Computed values

Task: estimate the MACE-MPA-0 (machine-learned potential) result for the (11-20) surface of NiFe (P-6m2) (5.0 Å film).
Answer: surface formation energy 2.39 J m-2

Task: estimate the PET-OMat-S (machine-learned potential) result for the MoPt₂ (001) surface (#71) (12.4 Å thick film).
Answer: surface formation energy 2.11 J m-2

Task: estimate the PBE result for the (10-10) surface of Ti3CN2 (P-3m1) (7.9 Å film).
Answer: surface formation energy 2.95 J m-2

Q: What does PBEsol give for the PbCl2-type BaF₂ (010) surface (8.2 Å thick film) (remark: doubtful: it includes the strain energy of another functional's geometry)?
A: The surface formation energy is 0.55 J m-2.
In experiments on BaF2 (phase not stated), the surface energy is 0.28 J/m² (78 K).

Task: estimate the PBE result for the TaReSi₄ (100) surface (#12) (11.9 Å thick film).
Answer: surface formation energy 1.99 J m-2

Q: What does LDA give for the Li₂ClF (110) surface (#123) (7.1 Å thick film)?
A: The surface formation energy is 0.00 J m-2.

Task: estimate the LDA result for the zinc-blende AlP (110) surface (7.7 Å thick film).
Answer: surface formation energy 1.07 J m-2

Task: estimate the EAM (force field) result for the dhcp Al (0001) surface (4.7 Å thick film).
Answer: surface formation energy 0.63 J m-2
Experimentally, Al (fcc, Fm-3m) has a mean surface energy of 1.1 J/m².

Q: What does PBE+D3(BJ) give for the (11-20) surface of In2BAs3 (P3m1) (4.1 Å film) (remark: doubtful: it includes the strain energy of another functional's geometry)?
A: The surface formation energy is 0.34 J m-2.

Q: What does PBE give for the TiGeSi (001) surface (#15) (4.4 Å thick film)?
A: The surface formation energy is 1.53 J m-2.

Task: estimate the WC result for the CsCl-type ScAl (110) surface (11.8 Å thick film) (remark: doubtful: it includes the strain energy of another functional's geometry).
Answer: surface formation energy 1.44 J m-2

Q: What does PET-OMAD-S (machine-learned potential) give for the rock-salt MgO (001) surface (12.6 Å thick film)?
A: The surface formation energy is 0.96 J m-2.
When it is measured, the surface energy is 1.2 J/m² ((001) face, extrapolated to 0 K, cleavage or contact angle).

Task: estimate the PET-MAD-S 1.6 (machine-learned potential) result for the GeSi₃C₃Sn (010) surface (#8) (3.4 Å thick film).
Answer: surface formation energy 1.63 J m-2

Q: What does optB88-vdW give for the HfNiSi₄ (112̄0) surface (#166) (3.7 Å thick film) (remark: doubtful: it includes the strain energy of another functional's geometry)?
A: The surface formation energy is 1.59 J m-2.

Q: What does revPBE give for the ScInN₂ (110) surface (#123) (9.1 Å thick film) (remark: doubtful: it includes the strain energy of another functional's geometry)?
A: The surface formation energy is 0.71 J m-2.

Q: What does PET-OMat-S (machine-learned potential) give for the (010) surface of TiIrSi2 (Pmc21) (14.0 Å film)?
A: The surface formation energy is 1.45 J m-2.

Task: estimate the PBEsol result for the (11-20) surface of Y2ScGaN4 (R3m) (6.6 Å film).
Answer: surface formation energy 1.88 J m-2

Task: estimate the r2SCAN result for the MnBi (101̄0) surface (#194) (3.7 Å thick film) (remark: doubtful: it includes the strain energy of another functional's geometry).
Answer: surface formation energy 0.60 J m-2

Task: estimate the PET-MAD-S 1.6 (machine-learned potential) result for the SnPtTe₄ (110) surface (#74) (11.4 Å thick film).
Answer: surface formation energy 0.32 J m-2

Task: estimate the SCAN result for the (11-20) surface of GaAl2PAs2 (P3m1) (4.0 Å film) (remark: doubtful: it includes the strain energy of another functional's geometry).
Answer: surface formation energy 0.70 J m-2

Task: estimate the SevenNet-0 (machine-learned potential) result for the δ1-MoN (112̄0) surface (7.2 Å thick film).
Answer: surface formation energy 1.31 J m-2

Q: What does PET-MAD-S 1.6 (machine-learned potential) give for the Rh₃Te₄ (001) surface (#12) (17.8 Å thick film)?
A: The surface formation energy is 1.12 J m-2.

Task: estimate the r2SCAN result for the Na₃YCl₆ (112̄0) surface (#148) (10.5 Å thick film) (remark: doubtful: it includes the strain energy of another functional's geometry).
Answer: surface formation energy 0.33 J m-2

Task: estimate the r2SCAN result for the MnFeNi₂ (100) surface (#119) (5.3 Å thick film) (remark: doubtful: it includes the strain energy of another functional's geometry).
Answer: surface formation energy 2.25 J m-2